Task: estimate the optPBE-vdW result for the Ca8PN4 (001) surface (F-43m, cubic) (15.7 Å thick film).
Answer: N(E) within ~0.2 eV of EF 0.242 states/eV per atom

Task: estimate the HSE06 result for the (001) surface of YAuSi (Pnma) (7.7 Å film).
Answer: N(E) within ~0.2 eV of EF 0.432 states/eV per atom

Task: estimate the rev-vdW-DF2 result for the (11-20) surface of Ti3TaC2N2 (R-3m) (7.6 Å film).
Answer: N(E) within ~0.2 eV of EF 0.416 states/eV per atom

Q: What does r²SCAN give for the CoRu3 (10-10) surface (P6_3/mmc, hexagonal) (9.1 Å thick film)?
A: The N(E) within ~0.2 eV of EF is 1.006 states/eV per atom, the spin polarization ratio near the Fermi energy is 13.69 % and the max. atomic spin moment ms is 1.650 μ_B.